Simulation summary

- GaAs, vacancy on the Ga sublattice neighboring a B dopant on a Ga site, charge 0, spin 3/2, about Cs symmetry: HSE06 (remark: the ground state is unsure) summed spin population Σρ(As) 2.61 electrons, summed spin population Σρ(B) 0.01 electrons, summed spin population Σρ(Ga) 0.37 electrons